Formula; System; Method; Remark; ΔE_B(O 1s) with respect to the pristine-film O average [eV]
amorphous In-Zn-O with In:Zn = 2:1; "O atom (of a hydroxyl; neighbours Zn at 2.12 Å (which has 4 O), In at 2.17 Å (6 O), In at 2.30 Å (6 O); H at 0.979 Å; 0.98 Å from the defect) at interstitial H (charge -1; as a hydroxyl; nearest metals Zn at 2.5 Å, In at 2.5 Å, Zn at 2.5 Å, In at 2.9 Å and Zn at 3.1 Å)"; HSE06 ΔSCF on r2SCAN geometries; "a learned potential made the glass; it may ionize in a larger cell; metals trap two of the electrons, and in HSE06 such forms are almost never as stable as charge +1; without the cell's charged background, about 0.2 eV higher per unit of positive charge"; 1.35